Crystal	System	Method	Remark	C_Q(¹⁷O) [MHz]	Quadrupole asymmetry parameter η
low-density a-InGaZnO4 (ρ = 5.24 g/cm³)	O atom (neighbours Ga at 1.87 Å (which has 4 O), Ga at 1.88 Å (4 O), Zn at 1.99 Å (4 O); 3.12 Å from the defect) at interstitial H (charge -1; as H on metal; nearest metals Ga at 1.5 Å, Zn at 2.7 Å, Ga at 2.8 Å, Ga at 3.0 Å and In at 3.0 Å)	HSE06 on r²SCAN geometries	such values missed their lab check; a learned potential made the glass; usually not the lowest form at this charge	4.52	0.63